Computed values

Formula	Space group	Theory	Hole effective mass along a direction 20° from [10−1] [mₑ]	Effective hole mass along a direction 6 degrees from the crystallographic b axis [mₑ]	Hole effective mass along a direction 11° from [1−11] [mₑ]
RbHg₂VBr₈	P-1	r2SCAN+rVV10	3.9	5.6	17